First-principles data

RuCpEt(CO)2 adsorbed on amorphous SiO2 with 2.1 OSiMe3 and 2.1 OH per nm², molecular adsorption, coverage 0.69 nm⁻²
functional: rev-vdW-DF2//r²SCAN+rVV10
remark: not checked against measurements; one small patch, and a learned potential made the glass; the surface is metastable, as it has a lower form
binding energy to the surface (negative if bound): -0.70 eV

Si(nPr)Cl3 adsorbed on Co(0001), with a full layer of H in fcc hollows, molecular adsorption, coverage 1.19 nm⁻²
functional: r²SCAN+rVV10
remark: not checked against measurements
binding energy to the surface (negative if bound): -0.61 eV

MeSH adsorbed on bare RuAl(110), molecular adsorption, coverage 1.00 nm⁻²
functional: RPBE
remark: the same calculation in r2SCAN+rVV10 missed its lab check; at best metastable, as a reacted form is lower in r2SCAN+rVV10
binding energy to the surface (negative if bound): -0.82 eV

H2O adsorbed on bare In0.5Ga0.5As(110), coverage 0.69 per nm², intact
functional: HSE06-D3//r²SCAN+rVV10
remark: the same calculation in r2SCAN+rVV10 missed its lab check; the alloy is an ordered stand-in
binding energy to the surface (negative if bound): -0.87 eV

adsorbed AlH$_2$(hfac) on rhodium (111), hfac: hexafluoroacetylacetonate
functional: optB88-vdW//rev-vdW-DF2
remark: the same calculation in rev-vdW-DF2 missed its lab check; some starts fell apart, so it may be short-lived
ΔE$_{ads}$ (negative for stable adsorption): -2.99 eV
formation energy w.r.t. Al(s) + H$_2$O(g) + CH$_4$(g) + HF(g) + H$_2$(g): 5.32 eV

Ru(EtCp)(dmpd) adsorbed on Ru(0001) precovered with 5.0 H per nm², 1.59 nm² cell, dmpd: 2,4-dimethylpentadienyl
functional: optB88-vdW//rev-vdW-DF2
remark: the same calculation in rev-vdW-DF2 missed its lab check on clean surfaces; the search may have missed a lower arrangement of the layer
ΔE$_{ads}$ (negative for stable adsorption): -1.45 eV
adsorption energy relative to that on the clean surface (positive = destabilized): 0.04 eV

HNEt2 adsorbed on Si0.5Ge0.5(100)-(2×1), with one H on each dimer atom, molecular adsorption, coverage 0.82 nm⁻²
functional: r²SCAN+rVV10
remark: not checked against measurements; one random arrangement of the alloy
binding energy to the surface (negative if bound): -0.38 eV

adsorbed SiH$_2$ on unpassivated Si(100) with a p(2×2) buckled-dimer reconstruction, molecular adsorption, coverage 0.85 nm⁻²
functional: RPBE-D3//r²SCAN+rVV10
remark: the same calculation in r2SCAN+rVV10 missed its lab check
binding energy to the surface (negative if bound): -3.19 eV

EtOH adsorbed on fluorinated monoclinic ZrO2(-111), with 18.0 F per nm², molecular adsorption, coverage 0.75 nm⁻²
functional: ωB97M-V//r²SCAN+rVV10
remark: not checked against measurements; the surface is metastable, as it has a lower form; a bond of the surface opens
binding energy to the surface (negative if bound): -1.42 eV

adsorbed N$_2$H$_4$ on Mo(110) (cyclopentadienyl precoverage 2.3 nm⁻²), simulation cell of 1.75 nm² in the surface plane
functional: RPBE//rev-vdW-DF2
remark: the same calculation in rev-vdW-DF2 missed its lab check on clean surfaces
ΔE$_{ads}$ (negative for stable adsorption): -0.16 eV

iridium acetylacetonate Ir(acac)3 on iridium (111) precovered with aluminum at 11.2 atoms/nm², 1.61 nm² cell, acac: acetylacetonate
functional: optB88-vdW//rev-vdW-DF2
remark: the same calculation in rev-vdW-DF2 missed its lab check on clean surfaces; the search may have missed a lower arrangement of the layer
ΔE$_{ads}$ (negative for stable adsorption): -0.80 eV

SiH(NMe2)3 adsorbed on amorphous Al2O3 with 7.2 OH per nm², molecular adsorption, coverage 0.90 nm⁻²
functional: HSE06-D3//r²SCAN+rVV10
remark: not checked against measurements; one small patch, and a learned potential made the glass; the surface is metastable, as it has a lower form
binding energy to the surface (negative if bound): -1.42 eV